Calculated properties

DFT-PBEsol run on Al3AsSb2 (I-4m2) finished: harmonic mean of the directional hole effective masses = 0.186 m0, GH = 31.58 GPa, modulus of elasticity (Hill average) = 80.35 GPa, elastic stiffness constant C11 = 107.4 GPa, elastic stiffness constant C12 = 25.42 GPa
DFT (r2SCAN) run on ordered Hf0.25Zr0.5Ti0.25SO (#5) finished: harmonic mean of the directional hole effective masses = 0.360 m0
rev-vdW-DF2 run on SnO (#29) finished: harmonic mean of the directional hole effective masses = 0.873 m0
TPSS run on LaScO3 (#187) finished: harmonic mean of the directional hole effective masses = 1.507 m0
DFT (LDA) run on HfSn2S4Se2 (#12), 2D sheet, 1L (remark: doubtful: the gap is so narrow that the bands may be inverted) finished: harmonic mean of the directional hole effective masses = 0.196 m0
DFT (LDA) run on KLi2Sb (#59) finished: harmonic mean of the directional hole effective masses = 0.336 m0, GH = 13.90 GPa, modulus of elasticity (Hill average) = 33.64 GPa, ω_max(Γ) of the simulation cell = 416.6 cm⁻¹, Hill-averaged Poisson ratio = 0.210, longitudinal wave velocity of the polycrystalline aggregate = 3.625 km/s
DFT-PBEsol run on Ga2AlB2P5 (Cm) finished: harmonic mean of the directional hole effective masses = 0.288 m0, GH = 73.21 GPa, modulus of elasticity (Hill average) = 179.2 GPa, Hill-averaged Poisson ratio = 0.224, empirically estimated Vickers hardness = 11.05 GPa
DFT (LDA) run on Sr3TaNbO8 (#160) (remark: doubtful) finished: harmonic mean of the directional hole effective masses = 2.153 m0